formula, theory, interface energy [J/m²]
SiGe(001) covered by Zr, r2SCAN, -2.12
AlP(110) covered by Ca, r2SCAN, -1.96
BP(001) covered by TiGe2, r2SCAN, 1.20
In2AsP(110) covered by MoSi2, r2SCAN, 1.86
GaP(110) covered by Lu, r2SCAN, -2.74
Si(110) covered by PdSi, r2SCAN, 0.988
Pd2Si on Ga2AsSb(001), r2SCAN, 0.726
Ge(001) covered by ErSi, r2SCAN, -0.139
Lu on ZnS(001), r2SCAN, -3.82
Dy on BP(110), r2SCAN, -1.92
GdSi on CdSe(000-1), r2SCAN, -0.860
GaP(110) covered by Sc3Si5, r2SCAN, 0.225